DFT results

| compound | symmetry | functional | computed E_gap [eV] |
|---|---|---|---|
| Mn3Co4Ru2Bi3 | Imm2 | r2SCAN | 0.00 |